First-principles data

α-cristobalite SiO₂(101) with 4.9 Q³ silanols/nm², O atom (in C6H20HfN3O3Sn; bonded to Sn and Hf; accepting an H bond from O) of the adsorbed product of the step Hf-O-H* + Sn(NMe2)4 → Hf-O-Sn(NMe2)3* + HNMe2 (earlier: HfCl4 binds at O-H and loses Cl as HCl, then H2O replaces the grafted group's Cl with OH, releasing HCl (three times)), surface coverage 0.61 nm⁻² / HSE06 ΔSCF on r2SCAN+rVV10 geometries (remark: its lab check passed, but had no case like this; the product may have lower forms) / O 1s core-electron binding energy (CEBE) from the adsorbate-free substrate's vacuum level on a scale anchored to one measured line 535.81 eV / oxygen 1s core-electron binding energy shift (ΔCEBE) from the same level in the substrate -2.14 eV
gaseous pivalic acid (tBuCOOH), O atom (bonded to H and C), gas phase, single molecule / HSE06 ΔSCF on r2SCAN+rVV10 geometries / O 1s ionization potential (IP, relative to vacuum, aligned to one experimental line) 539.84 eV / EB(O 1s) − EB(O 1s of O bonded to 2 H in gas-phase H₂O) -0.06 eV
clean Mo(110), O atom (bonded to C, and to 2 Mo of the surface) of intact adsorbed RuCpEt(CO)2, surface coverage 0.89 nm⁻² / PBEsol ΔSCF on r2SCAN+rVV10 geometries (remark: its lab check passed, but had no case like this) / O 1s binding energy (referenced to the Fermi level, calibrated to one measured line) 531.60 eV
clean TiN(100), O atom (bonded to Ru, and to Ti of the surface; one of 4 alike) of intact adsorbed RuO4, surface coverage 0.86 nm⁻² / RPBE ΔSCF on r2SCAN+rVV10 geometries (remark: its lab check passed, but had no case like this; partly dissociated, with a bond stretched by over 18%) / O 1s binding energy (referenced to the Fermi level, calibrated to one measured line) 529.37 eV
gaseous hexafluoroacetylacetone (enol) (Hhfac), O atom (bonded to C; accepting an H bond from O), gas phase, single molecule / RPBE ΔSCF on r2SCAN+rVV10 geometries / O 1s ionization potential (IP, relative to vacuum, aligned to one experimental line) 538.70 eV / EB(O 1s) − EB(O 1s of O bonded to 2 H in gas-phase H₂O) -1.20 eV
a-InGaZnO₄ functionalized with OH at 6.9 groups/nm², surface O atom (bonded to H and Ga, and to Ti of the adsorbate; 0.9 Å below the adsorbate-free surface's top heavy atom) beside the adsorbed product of the step O-H* + TiCl4 → O-TiCl3* + HCl, surface coverage 0.86 nm⁻² / HSE06 ΔSCF on r2SCAN+rVV10 geometries (remark: its lab check passed, but had no case like this; one small patch, and a learned potential made the glass; the surface is metastable, as it has a lower form; the product may have lower forms) / O 1s core-electron binding energy (CEBE) from the adsorbate-free substrate's vacuum level on a scale anchored to one measured line 537.08 eV / oxygen 1s core-electron binding energy shift (ΔCEBE) from the same level in the substrate 2.54 eV
Si(100)-(2×1), with one OH and one H on each dimer, and every OH on the same side of the row, O atom (in a molecule with no bond to the surface; bonded to H and C; accepting an H bond from O, donating an H bond to O) of intact adsorbed EtOH, coverage 0.85 per nm² / PBEsol ΔSCF on r2SCAN+rVV10 geometries / O 1s core-electron binding energy (CEBE) from the adsorbate-free substrate's vacuum level on a scale anchored to one measured line 537.17 eV
AlN(101̄0) fully covered with Al-OH and N-H groups (one OH per top Al, one H per top N), surface O atom (bonded to H and Al, and to Hf of the adsorbate; donating an H bond to O; level with the adsorbate-free surface's top heavy atom) beside the adsorbed product of the step O-H* + Hf(NMe2)4 → O-Hf(NMe2)3* + HNMe2, surface coverage 1.08 nm⁻² / r2SCAN ΔSCF on r2SCAN+rVV10 geometries (remark: its lab check passed, but had no case like this; the surface is metastable, as it has a lower form; the product may have lower forms) / O 1s core-electron binding energy (CEBE) from the adsorbate-free substrate's vacuum level on a scale anchored to one measured line 536.64 eV
bare hexagonal La2O3(0001) / r2SCAN ΔSCF on r2SCAN+rVV10 geometries (remark: its lab check passed, but had no case like this; the substrate's O line converged slowly) / O 1s core ionization energy at an interior site around 5 Å deep (from the vacuum level, calibrated to one experimental peak) 533.14 eV
hydroxylated m-HfO₂(1̄11) slab with 2.3 singly coordinated and 2.3 bridge-bonded OH groups per nm² of surface, surface O atom (bonded to Hf, and to Hf of the adsorbate; level with the adsorbate-free surface's top heavy atom) beside the adsorbed product of the step (O)2Hf(C5H5)(NMe2)* + H2O → (O)2Hf(C5H5)(OH)* + HNMe2 (earlier: HfCp(NMe2)3 binds at O-H and loses NMe2 as HNMe2, then the grafted group loses NMe2 as HNMe2 to another O-H), surface coverage 0.76 nm⁻² / PBEsol ΔSCF on r2SCAN+rVV10 geometries (remark: its lab check passed, but had no case like this; the product may have lower forms) / O 1s core-electron binding energy (CEBE) from the adsorbate-free substrate's vacuum level on a scale anchored to one measured line 534.62 eV / oxygen 1s core-electron binding energy shift (ΔCEBE) from the same level in the substrate -0.73 eV
hydroxylated monoclinic ZrO₂(1̄11) surface (4.5 bridging OH/nm²), surface O atom (bonded to 2 Zr; accepting an H bond from N; 0.4 Å below the adsorbate-free surface's top heavy atom) beside reacted HfCp(NMe2)3 (turned into C11H24HfN3 (with H from the slab, on O)), surface coverage 0.75 nm⁻² / PBEsol ΔSCF on r2SCAN+rVV10 geometries (remark: its lab check passed, but had no case like this; other products may be lower) / O 1s core-electron binding energy (CEBE) from the adsorbate-free substrate's vacuum level on a scale anchored to one measured line 533.88 eV / oxygen 1s core-electron binding energy shift (ΔCEBE) from the same level in the substrate -0.95 eV
bare RuAl(110), O atom (bonded to C and Si, and to Al of the surface; one of 2 alike) of intact adsorbed Si(OEt)4, coverage 1.00 per nm² / PBEsol ΔSCF on r2SCAN+rVV10 geometries (remark: its lab check passed, but had no case like this; at best metastable, as a reacted form is lower) / O 1s binding energy (referenced to the Fermi level, calibrated to one measured line) 531.62 eV
a-Al₂O₃ functionalized with OH at 7.2 groups/nm², surface O atom (bonded to 3 Al; accepting an H bond from O; 2.9 Å below the adsorbate-free surface's top heavy atom) beside reacted MeSO3H (split into CH3O3S (on Al) and H (on O)), surface coverage 0.90 nm⁻² / PBEsol ΔSCF on r2SCAN+rVV10 geometries (remark: its lab check passed, but had no case like this; one small patch, and a learned potential made the glass; the surface is metastable, as it has a lower form; other products may be lower) / O 1s core-electron binding energy (CEBE) from the adsorbate-free substrate's vacuum level on a scale anchored to one measured line 536.33 eV / oxygen 1s core-electron binding energy shift (ΔCEBE) from the same level in the substrate 0.29 eV
amorphous SiO₂ sandwiched between Ru(0001) electrodes with 1.1 additional O atoms/nm², O atom (bonded to 2 Si at 1.64 to 1.65 Å with an angle of 129°; 3.2 Å into the amorphous SiO2 from the electrode's outer plane) in a stack / LAK ΔSCF on r2SCAN geometries (remark: atoms' shifts narrowly missed their lab check; one small model of the interface; the oxide's binding energies are probably too high) / O 1s binding energy relative to the Fermi level, calibrated to one measured line 531.71 eV
(0001) face of ruthenium with 25% of its hcp hollows filled by oxygen in a 2×2 superstructure, surface O atom (bonded to 3 Ru, and to Ti of the adsorbate; 0.3 Å above the adsorbate-free surface's top heavy atom; one of 2 alike) beside the adsorbed product of the step Ti(NMe2)4 → Ti(NMe2)3* + NMe2*, surface coverage 0.99 nm⁻² / RPBE ΔSCF on r2SCAN+rVV10 geometries (remark: its lab check passed, but had no case like this; the product may have lower forms) / O 1s binding energy (referenced to the Fermi level, calibrated to one measured line) 530.62 eV
4H-SiC(0001) slab with one H atom bonded to each top-layer Si atom, O atom (in OH; bonded to H, and to Si of the surface; donating an H bond to O) of reacted O3 (split into OH (with H from the slab, on Si) and HO2 (with H from the slab, on Si)), surface coverage 1.02 nm⁻² / HSE06 ΔSCF on r2SCAN+rVV10 geometries (remark: other products may be lower) / O 1s core-electron binding energy (CEBE) from the adsorbate-free substrate's vacuum level on a scale anchored to one measured line 536.86 eV
gaseous trifluoroacetic acid (CF3COOH), O atom (bonded to H and C), gas phase, single molecule / HSE06 ΔSCF on r2SCAN+rVV10 geometries / O 1s ionization potential (IP, relative to vacuum, aligned to one experimental line) 541.38 eV / EB(O 1s) − EB(O 1s of O bonded to 2 H in gas-phase H₂O) 1.48 eV
Ir(111) slab with a p(2×2) array of O adatoms in threefold fcc positions (¼ monolayer), surface O atom (bonded to H and Ir, and to Si of the adsorbate; donating an H bond to Cl; 1.0 Å above the adsorbate-free surface's top heavy atom) beside reacted SiHCl3 (split into Cl2Si (on Ir and O), H (on O) and Cl (on Ir)), surface coverage 0.98 nm⁻² / PBEsol ΔSCF on r2SCAN+rVV10 geometries (remark: its lab check passed, but had no case like this; other products may be lower) / O 1s binding energy (referenced to the Fermi level, calibrated to one measured line) 531.64 eV
bare Cu(111), O atom (in C3H9GeO3; bonded to C and Ge) of reacted Ge(OMe)4 (split into C3H9GeO3 (on Cu) and CH3O (on Cu)), coverage 1.14 per nm² / PBEsol ΔSCF on r2SCAN+rVV10 geometries (remark: its lab check passed, but had no case like this; other products may be lower) / O 1s binding energy (referenced to the Fermi level, calibrated to one measured line) 531.53 eV
amorphous SiO₂ sandwiched between W(110) electrodes with 1.8 additional O atoms/nm², O atom (bonded to 1 Si at 1.61 Å and 1 W at 1.95 Å with an angle of 135°; 2.2 Å into the amorphous SiO2 from the electrode's outer plane) in a stack / PBEsol ΔSCF on r2SCAN geometries (remark: atoms' shifts narrowly missed their lab check; one small model of the interface; the stack has a lower, rebuilt form; the oxide's binding energies are probably too high) / O 1s binding energy relative to the Fermi level, calibrated to one measured line 531.08 eV
fluorinated bixbyite Y2O3(111), with 9.3 F per nm², surface O atom (bonded to 3 Y; 0.3 Å below the surface's top heavy atom) / PBEsol ΔSCF on r2SCAN+rVV10 geometries (remark: its lab check passed, but had no case like this; one of several forms of this termination) / O 1s ionization potential (IP, relative to vacuum, aligned to one experimental line) 534.02 eV / oxygen 1s core-electron binding energy shift (ΔCEBE) from the same level in the substrate -0.12 eV
amorphous HfO2 and amorphous SiO2 between TiN(001) electrodes with 1.7 more O per nm², O atom (bonded to 2 Si at 1.59 to 1.64 Å with an angle of 143°; 3.4 Å into the amorphous SiO2 from the electrode's outer plane) in a stack / LAK ΔSCF on r2SCAN geometries (remark: atoms' shifts narrowly missed their lab check; one small model of the interface; the oxide's binding energies are probably too high) / O 1s binding energy relative to the Fermi level, calibrated to one measured line 532.63 eV
pristine (101) facet of anatase TiO₂, O atom (in ClMoO2; bonded to Mo) of the adsorbed product of the step MoO2Cl2 → MoO2Cl* + Cl*, surface coverage 0.86 nm⁻² / r2SCAN ΔSCF on r2SCAN+rVV10 geometries (remark: its lab check passed, but had no case like this; the product may have lower forms) / O 1s core-electron binding energy (CEBE) from the adsorbate-free substrate's vacuum level on a scale anchored to one measured line 536.80 eV / oxygen 1s core-electron binding energy shift (ΔCEBE) from the same level in the substrate 1.22 eV / initial-state contribution to the O 1s core-level shift relative to the substrate peak 0.96 eV / final-state contribution to the O 1s core-level shift relative to the substrate peak 0.26 eV
amorphous HfO₂ sandwiched between TiN(001) electrodes with 5.2 additional O atoms/nm², O atom (bonded to 1 Ti at 1.90 Å and 2 Hf at 1.98 to 2.38 Å; 3.0 Å from the defect's centre; 2.3 Å into the amorphous HfO2 from the electrode's outer plane) at interstitial Cl (2.3 Å into the amorphous HfO2 from the electrode's outer plane) in a stack / PBEsol ΔSCF on r2SCAN geometries (remark: atoms' shifts narrowly missed their lab check; one small model of the interface; the stack has a lower, rebuilt form; includes a wider rearrangement of the stack; the oxide's binding energies are probably too high) / O 1s binding energy relative to the Fermi level, calibrated to one measured line 529.83 eV